formula  symmetry  case  method  remark  result
hydroxylated monoclinic HfO2(-111), with 2.3 terminal OH and 2.3 bridging OH per nm²  -  reaction O-H* + SiH2Me2 → O-SiHMe2* + H2 (first ligand exchange), 1.31 nm² cell  RPBE//r²SCAN+rVV10  not checked against measurements; other bonds change too  energy of the separated products relative to the separated reactants 0.31 eV; reaction energy ΔE from non-interacting reactants to adsorbed products, desorption not included 0.54 eV; energy change on desorption of the product molecule (adsorbed → gas) -0.23 eV
alpha-Al$_{2}$O$_{3}$  -  Cd$_{\mathrm{Al}}$ defect, charge +1, spin 1, about C3 symmetry, nucleus: O with 3 Al at 1.84 to 1.96 Å and 1 Cd at 2.04 Å, 2.8 Å from the atom with the most spin, mean of 3 alike  DFT-HSE06  -  Fermi contact hyperfine coupling a$_{iso}$ of ¹⁷O -13.0 MHz; electron–nuclear dipolar coupling constant T for ¹⁷O (A∥ = A$_{iso}$ + 2T) -19.9 MHz; ¹⁷O quadrupolar coupling constant C$_{Q}$ -4.94 MHz; EFG asymmetry parameter η 0.59; atomic spin population (Voronoi partitioning) 0.225 electrons; site-projected net spin of s character (PAW sphere) 0.005 electrons
SiO$_{2}$(101) (α-cristobalite, 4.9 single silanols/nm²)  -  reaction O-AlMe(OH)* + H2O → O-Al(OH)2* + CH4 (co-reactant's ligand exchange; following O-H* + AlMe3 → O-AlMe2* + CH4 and then O-AlMe2* + H2O → O-AlMe(OH)* + CH4; the grafted Al is bonded to one O and one OH of the surface), 1.63 nm² cell  r²SCAN+rVV10  charges from the smooth valence density  Bader atomic charge on the reacting Al centre at the saddle point 2.46 e; Bader atomic charge on the reacting C centre at the saddle point -0.74 e
CaF2  Fm-3m  interstitial Cl  DFT-HSE06  a lower state may be missing; the guest may have taken a host atom's site; the carriers may be the host's own; a charge may not be stable; the host's gap may be too narrow; this method missed its lab check  (+1/+3) defect level above the top of the valence band 0.96 eV; (+1/+3) defect level below the bottom of the conduction band 8.48 eV
non-crystalline In–Ga–Zn oxide with [In]:[Ga]:[Zn] = 4:2:3  -  O atom (bonded to 1 In and 2 Ga; 2.60 Å from the defect) at an O vacancy with one H 3.7 Å away (charge -1; as H on metal; the missing O was bonded to 1 In, 1 Ga and 2 Zn; the metals nearest to the vacant site are Zn at 1.6 Å, In at 2.0 Å, In at 2.2 Å, Zn at 2.3 Å and Ga at 3.0 Å)  DFT-r2SCAN  not checked against measurements; a learned potential made the glass; it may ionize in a larger cell; metals trap two of the electrons, and in HSE06 such forms are almost never as stable as charge +1; without the cell's charged background, about 0.2 eV higher per unit of positive charge; with the core hole its sign may differ  O 1s binding energy shift in the initial-state approximation, relative to the O mean in the pristine film 0.24 eV; initial-state O 1s core-level binding energy shift relative to the same atom in the defect-free structure -0.17 eV
initially bare ZrN(100), after adsorbing 4.8 F per nm²  -  0.84 nm² cell  RPBE//r²SCAN+rVV10  -  surface work function 5.08 eV; ΔΦ relative to the unmodified surface 2.96 eV
surface reaction SiH$_{3}$SiH$_{2}$SiH$_{2}$_ads → SiH$_{3}$SiH$_{2}$_ads + SiH$_{2}$_ads at the Co/Si-terminated (110) surface of CoSi$_{2}$  -  -  rev-vdW-DF2  this method missed its lab check; a bond is so stretched that an adsorbate may be little more than its pieces; the barrier may be far too high, as the path may not begin at the reactant's lowest pose  activation energy from the adsorbed reactant 0.69 eV
SiC  F$\bar{4}$3m, #216  interstitial B at the core of the pure-edge Lomer dislocation with Si core atoms, Burgers vector 1/2⟨110⟩, line along ⟨110⟩, glide plane (001), core structure: 5/7 ring, one defect per 12.3 Å of line  DFT-r2SCAN  this method missed its lab check in Si; the crystal between the cell's cores is strongly sheared  defect–dislocation binding energy at E$_{F}$ = E$_{V}$ + 0.34 eV, positive for attraction 3.11 eV; defect–dislocation binding energy at E$_{F}$ = E$_{V}$ + 1.66 eV, positive for attraction 4.78 eV
reaction Ir(C2H4)2(acac)* → Ir(C2H4)(acac)* + C2H4* on Ir(111) precovered with 5.6 NH per nm²  -  1.61 nm² cell, acac: acetylacetonate  harmonic transition-state theory on optB88-vdW//rev-vdW-DF2  the same calculation in rev-vdW-DF2 missed its lab check on clean surfaces' barriers; the layer has a lower arrangement that the search missed; the layer rearranges into a higher form than its reference, and a lower one may exist; the search may have missed a lower arrangement of the layer; any barrier to entering the layer is left out; may be too fast, as any rise to the separated fragments isn't counted  log10 of the reactive uptake coefficient at 300 °C, excluding site blocking by the layer -2.2
Ru(EtCp)2 adsorbed on Ge(100)-(2×1), with one OH and one H on each dimer, and every OH on the same side of the row  -  coverage 0.78 per nm², intact  r²SCAN+rVV10  -  E$_{def}$(surface) 0.15 eV; energy cost of distorting the adsorbate from its free geometry to its adsorbed geometry 0.06 eV; adsorbate-surface interaction energy relative to the deformed fragments -1.04 eV; change in nonlocal dispersion energy on adsorption -0.59 eV
rhombohedral LaAlO$_{3}$  R$\bar{3}$c, #167  Hf$_{\mathrm{Al}}$–V$_{\mathrm{O}}$ center, in its lowest form at each charge  DD-r²SCAN  not checked against measurements  (−1/0) defect level above the top of the valence band 5.67 eV
amorphous oxide of Ga and Zn in the atomic ratio 1:5  -  O atom (bonded to 3 Zn; to 4 Zn without the defect; 2.69 Å from the defect) at an O vacancy (charge 0; the missing O was bonded to 4 Zn; nearest metals Zn at 1.6 Å, Zn at 1.7 Å, Zn at 1.9 Å, Zn at 2.4 Å and Zn at 3.1 Å)  DFT-r2SCAN  such values missed their lab check; a learned potential made the glass  electric quadrupole coupling constant C_Q of the O-17 nucleus 3.31 MHz; EFG asymmetry parameter η 0.73
α-TeO$_{2}$  -  Gd$_{\mathrm{Te}}$ defect  DFT-r2SCAN  -  number of unpaired spins in the +2 charge state (4f electrons not counted) 1; number of unpaired spins in the +1 charge state (4f electrons not counted) 0.0; number of unpaired spins in the -1 charge state (4f electrons not counted) 0.0
O_i point defect near the interface of a-HfO$_{2}$ on a-SiO$_{2}$  -  1.0 Å into the amorphous HfO2 from interface 2, bonded to 2 Hf + 1 O at charge +2, bonded to 2 Hf + 1 Si at charge -2  DFT-HSE06  one site in one model; a metastable level; the glass itself may hold the carrier; the defect moves or rebonds away from this site; this method missed its lab check  ε(+1/0) − E$_{VBM}$, a-HfO$_{2}$ 0.52 eV; (+1/0) charge transition level below the CBM of amorphous HfO$_{2}$ 5.04 eV; ε(+1/0) − E$_{VBM}$, a-SiO$_{2}$ 1.00 eV; (+1/0) charge transition level below the CBM of amorphous SiO$_{2}$ 6.47 eV
non-crystalline In–Ga–Zn oxide with [In]:[Ga]:[Zn] = 2:1:1  -  O atom (neighbours Ga at 1.87 Å (which has 5 O), In at 2.08 Å (4 O), In at 2.21 Å (5 O); 1.61 Å from the defect) at an O vacancy (charge +2; the missing O was bonded to 2 In, 1 Ga and 1 Zn; nearest metals In at 2.1 Å, Ga at 2.4 Å, In at 2.7 Å, Zn at 2.7 Å and In at 3.5 Å)  LAK with a full core hole on r²SCAN geometries  such values missed their lab check; a learned potential made the glass  O K-edge XANES onset shift (same atom, with defect minus without) -0.13 eV; O K-edge XAS spectral centroid relative to that of the same atom in the absence of the defect -0.23 eV
t-phase Hf$_{0.5}$Zr$_{0.5}$O$_{2}$ (P42/nmc) anion-doped with Se on 1.56% of the anion sublattice  -  stress-free, one quasi-random Hf16Zr16O63Se cell  DFT (LDA)  the same calculation in r2SCAN+rVV10 missed its lab check; the tetragonal cell is distorted, and is tetragonal only on average  average clamped static dielectric constant 43.6; lowest principal clamped static permittivity ε^S 20.6; intermediate principal static dielectric constant at constant strain 45.7; largest eigenvalue of the static dielectric tensor at fixed strain 64.6